{"compound": "PtSbAs", "space_group": "P21/c", "system": "(001)-oriented surface, 9.4 Å film", "method": "BEEF-vdW", "near-Fermi-level density of states (DOS, window half-width ≈ 0.2 eV) [states/eV per atom]": 0.386}